Computed values

1. GaB₂P₃ [P3m1, No. 156]: HISS transverse speed of sound in a polycrystal 5.671 km/s, elastic Debye temperature 769.4 K
2. TaMn₄Ru [F4̄3m, No. 216], ε_biax = -2% in the (111) plane: GGA-PBEsol lowest optical phonon at the zone centre (negative if imaginary) 118.1 cm⁻¹